r²SCAN+U run on MgZn2Mn3O8 (P1) finished: m*h (∥ [01−1]) = 1.2 m₀, hole eff. mass (10° from [011]) = 13 m₀, valence-band hole effective mass at an angle of 10° to the reciprocal axis a* = 37 m₀
r2SCAN meta-GGA run on TiMn2Ga4 (I4/mmm) finished: C11 = 201 GPa, C12 = 78.6 GPa, C13 = 29.6 GPa, C33 = 166 GPa, C44 = 48.0 GPa, C66 = 98.3 GPa